| formula | space group | case | method | remark | smallest-magnitude principal value of the ⁶⁷Zn hyperfine tensor [MHz] | middle ⁶⁷Zn A-tensor principal value (ordered by magnitude) [MHz] | principal component of A(⁶⁷Zn) with the largest absolute value [MHz] |
|---|---|---|---|---|---|---|---|
| InGaZnO4 | P2/m | Sn on Ga's site next to a vacancy of Ga, Ga and Zn ordered in rows, charge -1, spin 1/2, about C1 symmetry, nucleus: Zn with 4 O at 1.96 to 1.99 Å, 1.99 Å from the atom with the most spin | DFT-HSE06 | this charge is never the stable one; the isotropic part lacks core polarization | -14.2 | -15.1 | -18.5 |
| wurtzite ZnO | P63mc | Ga on Zn's site next to a vacancy of Zn, charge 0, spin 1/2, about C1 symmetry, nucleus: Zn with 4 O at 1.93 to 2.00 Å, 2.0 Å from the atom with the most spin | DFT-HSE06 | the isotropic part lacks core polarization | -16.4 | -17.3 | -22.1 |